{"compound": "GaAl2N3", "space_group": "#186", "method": "SCAN+rVV10", "average volume per atom [Å3/atom]": 10.7}
{"compound": "BaAgBiS3", "space_group": "P21/m", "method": "r²SCAN", "minimum optical phonon frequency ω_min at the Γ point (imaginary modes negative) [cm^-1]": 34.60, "Tr(κ_L)/3 at 300 K [W/mK]": 0.835, "isotropic average of the lattice thermal conductivity tensor at 300 K in the absence of isotopic disorder [W/mK]": 0.835}